Simulation summary

formula  space group  case  theory  remark  result
NaTa(BO3)2  R-3  -  DFT-r2SCAN  -  E_f -2.74 eV per atom
ordered Ba0.5Ca0.5O  P6_3mc  -  DFT-r2SCAN  -  mean atomic volume 20.1 A^3/atom
IrThGe3  I4mm  -  r2SCAN+rVV10  -  density 11.03 g cm⁻³; ΔE vs. competing phases 22 meV/atom; cohesive energy per atom 5.91 eV per atom; total DOS at the Fermi energy 0.32 per eV per atom
Cr(III) impurity center in a Rb2NaGaF6 host  -  -  embedded-cluster CASCI(3,5) on r2SCAN orbitals  -  ²E level 1.969 eV; energy difference between the ⁴T_2 absorption and emission maxima 0.345 eV; emission energy 1.377 eV
yttrium oxybromide  P4/nmm  -  DFT-r2SCAN  -  ε_elec from r2SCAN 3.89
Au3La2BaGe3  P-6m2  (10-13) facet  DFT-PBE  -  specific surface energy 0.76 J m-2
PrHoAl4  P6/mmm  -  DFT-r2SCAN  -  density 5.24 g cm⁻³; total DOS at the Fermi energy 0.44 per eV per atom
CuBiTe2  P-3m1  -  r2SCAN+rVV10  -  density 7.58 g cm⁻³; ΔE vs. competing phases 44 meV/atom; cohesive energy per atom 3.07 eV per atom
Na7AuSc6O14  P-1  -  DFT-r2SCAN  -  orientationally averaged coefficient of linear thermal expansion αL at 300 K from fully quasiharmonic r²SCAN calculations 15.1 ppm/°C; percentage of the positive CTE contribution offset by negative-Grüneisen modes at 300 K (r2SCAN) 0.0 %
Zr5Al2C3  R-3m  interstitial He  DFT-r2SCAN  -  single-atom helium binding energy in the host -1.00 eV; effective volume of one added helium atom 2.7 Å3; change in total magnetic moment of the cell on adding one He atom 0.00 μ_B
InP: InP with 1 P, 1 Si, 1 Zn and 1 H added, and 2 In removed, structure af2189  -  -  Ours   (PBEsol)  -  energy change from the start -0.47 eV
Heusler SnZrPd2  -  (111) facet  DFT-r2SCAN  -  work function 4.70 eV
WS2 with 10% MoS2, doped with 10^20.55 cm⁻³ Nb, grown at 800 °C with anion share 0.85 and 10^−2 bar of hydrogen, annealed at 500 °C  -  -  HSE06 with charged-cell correction  hydrogen from H2 or its compound with the anion, whichever gives it the lower chemical potential  thermal ionisation energy of the acceptor 0.176 eV
Ni2SrB2C  I4/mmm  -  DFT-r2SCAN  -  computed bandgap 0.00 eV
TiInSBr5  Pc  -  DFT-HSE06  -  computed minimum vertical gap between the valence and conduction bands 2.64 eV
barium tantalum oxynitride  P4/mmm  -  DD-r2SCANH with spin-orbit coupling  -  Eg^dir − Eg (DD-r2SCANH) 0.00 eV